Simulation summary

| crystal | space group | case | method | E_vac − E_CBM [eV] |
|---|---|---|---|---|
| Al5InP3As3 | Cm | (010) surface, 6.0 Å film | LDA | 5.16 |
| (001) monoclinic GaAlO₃ surface | - | 22.4 Å thick film | PBE+D4 | 5.72 |